DFT results

When TlYSeTe (P6̄m2) is calculated with PBEsol, the lowest optical phonon at the zone centre (negative if imaginary) is 35.77 cm⁻¹.